Calculated properties

We ran r2SCAN+D3(BJ) on the (11-20) surface of ZrTiB4 (P6/mmm) (9.3 Å film) and found that its surface energy γ is 4.3 J/m².
When In3ZnCo4Ir4Hf4 (P-43m) is calculated with DFT-PBEsol, the E_form is -0.5 eV per atom.
We ran r2SCAN+SOC on a (110)-oriented surface of hafnium ruthenium antimonide (HfRuSb) (F-43m) (4.4-Å-thick slab) and found that its surface energy γ is 1.5 J/m².
We ran DFT-r2SCAN on a Cl-on-F substitution (Cl_F) (2-fold site) in a sheet of PtOF2 (1/16 substitution) (remark: doubtful: the cell isn't fully relaxed) and found that its IP is 8.7 eV.
When the (311) surface of L12 TaIr3 (Pm-3m) (5.9 Å film) is calculated with DFT (LDA), the work function φ is 4.4 eV.
We ran r2SCAN+rVV10 on chromium nitride (Cr3N) (P6322) and found that its atomic volume is 10 A^3/atom.
When the intermetallic MnCo5Ga2 (100) surface (I4/mmm) (4.0-Å-thick slab) is calculated with PBEsol+DMFT, the theoretical bandgap energy is 0.0 eV.
When a Sb-on-Se substitution (Sb_Se) in TaHf2S4Se2 (P-1) (1/8 substitution) is calculated with r2SCAN+D3(BJ), the a is 3.575 Å, the b-axis lattice constant is 6.106 Å, the unit-cell edge length c is 9.503 Å, the mean dopant-site bond length (CN = 3) is 2.830 Å and the change in average atomic volume is 1.552 %.
When a (100)-oriented surface of lanthanum hafnium arsenide (La4HfAs5) (I4) (18.8-Å-thick slab) is calculated with DFT-HSE06, the theoretical bandgap energy is 0.0 eV.
We ran PET-OMAD-S (machine-learned potential) on Zn2Sn2BiAsSb2 (P1) and found that its atomic volume is 30 A^3/atom.
We ran DFT-r2SCAN on a Ga-on-Pt substitution (Ga_Pt) in intermetallic PtAg3 (P-6m2) (1/9 substitution) and found that its substitutional energy is -0.4 eV.
When the intermetallic TiCo5 (100) surface (Cmmm) (3.5-Å-thick slab) is calculated with MACE-MPA-0 (machine-learned potential), the surface energy γ is 2.4 J/m².
We ran DFT-HSE06 on the iron(II) niobate (010) surface (C2/m) (7.5-Å-thick slab) and found that its theoretical bandgap energy is 2.8 eV. Experimentally, bulk FeNb2O6 (columbite, Pbcn) has a band gap of 2.08 eV (Fe2+ to Nb5+ charge transfer).
When a neutral Ge vacancy defect (Vac_Ge) (site 3 of 6) in Ge11C (C2) (calculated in a cell of 24 atoms) is calculated with DFT-r2SCAN, the avg. 1NN radial relaxation around the defect (+ outward, − inward) is -0.163 Å and the maximum host-atom displacement is 1.252 Å.
We ran rMS-RPBEl on a neutral Nb vacancy (3-fold site) in TaNbC2 (P31m) (36-atom cell, from the pure elements) (remark: doubtful: it includes the strain energy of another functional's geometry) and found that its formation energy is 2.4 eV.
When the indium diiodide (001) surface (Pnna) (5.5-Å-thick slab) is calculated with AM05, the IP is 6.0 eV.
We ran r2SCAN+D3(BJ) on the intermetallic MgZrZn2 (110) surface (Fm-3m) (6.9-Å-thick slab) and found that its density of states N(E) averaged over approximately E_F ± 0.2 eV is 0.529 states/eV per atom.
We ran PBEsol+SOC on FeCo4Al5 (P4/mmm) and found that its density of states N(E) averaged over approximately E_F ± 0.2 eV is 0.485 states/eV per atom, its maximum spin magnetic moment on a single atom is 0.343 Bohr magnetons and its largest orbital moment magnitude on any atom is 0.017 Bohr magnetons.
We ran MS1 on a Rh-on-Al substitution (Rh_Al) in tungsten aluminum oxide (WAlO4) (C2/m) (1/6 substitution) (remark: doubtful: it includes the strain energy of another functional's geometry) and found that its substitutional energy is 5.7 eV.
When intermetallic Sc5RuPd4 (P4/mmm) is calculated with r2SCAN+SOC, the density of states N(E) averaged over approximately E_F ± 0.2 eV is 0.485 states/eV per atom.
We ran DFT-HSE06 on a neutral Ti vacancy defect (Vac_Ti) in Ti3Zr3GeSi2 (P31m) (27-atom cell, μ_i = μ_i(pure element)) (remark: doubtful: it includes the strain energy of another functional's geometry) and found that its formation energy is 3.1 eV.
When the (100) surface of CdHg2Zn2Se5 (I-4m2) (4.2 Å film) is calculated with HISS, the theoretical minimum direct energy gap is 2.617 eV.
When Sn4Cu4PtNi3Sc4 (P-43m) is calculated with DFT-PBEsol, the density of states N(E) averaged over approximately E_F ± 0.4 eV is 0.399 states/eV per atom and the ScPtCuSn–ScNiCuSn mixing energy (F-43m endmembers as reference) is 3.157 meV per atom.
We ran DFT-PBEsol on a Tl-on-Cd substitution (Tl_Cd) in CdCuAgGeSe4 (I-4) (1/4 substitution) and found that its substitutional energy is 0.9 eV.
When the Sc4Te4Se (110) surface (C2/m) (11.3-Å-thick slab) is calculated with DFT-PBEsol, the work function φ is 3.8 eV.
We ran DFT-HSE06 on the (11-20) surface of Cs2Rb2HgBi2 (R-3m) (6.4 Å film) and found that its surface energy γ is 0.2 J/m².
When a (010)-oriented surface of yttrium ruthenium silicide (YRuSi) (Pnma) (6.4-Å-thick slab) is calculated with DFT-PBEsol, the density of states N(E) averaged over approximately E_F ± 0.2 eV is 0.782 states/eV per atom.
We ran DFT-HSE06 on Br substituting for Te (site 2 of 3) in PtPd3Te8 (C2/m) (1 in 24) and found that its density of states N(E) averaged over approximately E_F ± 0.4 eV is 0.359 states/eV per atom.
When the intermetallic Ti2Fe (110) surface (I4/mmm) (8.3-Å-thick slab) is calculated with DFT-r2SCAN, the ⟨d_NN⟩ is 2.422 Å, the geometric slab thickness excluding atomic radii is 6.228 Å and the shortest nearest-neighbor distance is 2.403 Å.
We ran DFT-PBEsol on a (100)-oriented surface of indium titanium oxide (In2TiO3) (Pnma) (6.0-Å-thick slab) and found that its surface energy γ is 0.4 J/m².
When scandium niobium silicide (ScNbSi) (I4/mmm) is calculated with DFT-PBEsol, the frequency of the lowest Γ-point optical mode (negative values denote imaginary frequencies) is 143.0 1/cm.
When magnesium mercury zinc telluride (MgHg3ZnTe5) (Cm) is calculated with DFT-HSE06, the theoretical largest energy gap near the Fermi level is 0.580 eV and the theoretical E_LUMO − E_HOMO is 0.580 eV.